{"compound": "KMgBO3", "space_group": "P213", "system": "(201) surface", "method": "r²SCAN", "surface energy σ [J/m2]": 0.84}
{"compound": "glaserite-type Rb3YV2O8", "system": "(0001) face", "method": "r²SCAN", "remark": "may be polar", "surface energy σ [J/m2]": 0.70}